Calculated properties

r²SCAN+rVV10 run on orthorhombic In2Se [Cmcm, no. 63] finished: L* = 79, a* = -1, CIE 1976 b* coordinate = 1, C* (CIELAB color) = 1
r²SCAN+rVV10 run on La5SbSe4 [I4/mmm] finished: L* = 54, a* = -5, CIE 1976 b* coordinate = 3, C* (CIELAB color) = 6
r2SCAN run on monoclinic Sc2Pt4Ga3 [C2/m, no. 12] finished: L* = 78, a* = 0.00, CIE 1976 b* coordinate = 10, C* (CIELAB color) = 10
r2SCAN run on VMo2Si [P42/mmc] finished: L* = 82, a* = 0.00, CIE 1976 b* coordinate = 3, C* (CIELAB color) = 3